Computed values

r²SCAN's bands fitted to HSE06's (with spin-orbit coupling) predicts that Bi2SnS4 in R-3m has an electronic band gap used (HSE06 hybrid functional, spin-orbit effects included) of 0.46 eV.

HSE06 gives defect chalcopyrite ZnGa2S4 in I-4 a calculated band gap Eg of 3.49 eV.

r²SCAN+rVV10 predicts that MnNi6As in Fm-3m has a spectral width of the hyperbolic region of 0.00 eV, a metric chroma (C*) of 2, a L* of 82, an a* (CIE 1976 L*a*b*) of -1, a b* value of 1 and a lowest principal plasma energy of 3.80 eV.

r²SCAN+rVV10 gives the (20-1) surface plane of Sr2Bi2O2S3 in C2/m a surface energy γ of 0.49 J/m2.

DD-r²SCANH with spin-orbit coupling gives KU2P3O14 in Pbcn an excess of the smallest direct bandgap over the fundamental bandgap at the DD-r2SCANH level of 0.00 eV.

r2SCAN predicts that YAgAl2 in R-3m has a theoretical density of 5.34 g/cc, an energy relative to competing phases of 18 meV/atom, an atomisation energy per atom of 4.00 eV atom⁻¹ and a total density of states (TDOS) at EF of 0.51 per eV per atom.

r2SCAN predicts that LiV3O6 in R3 has a B0 of 169 GPa.

r2SCAN gives the (110) surface plane of K2BaSnTe4 in I-42m a surface energy γ of 0.24 J/m2.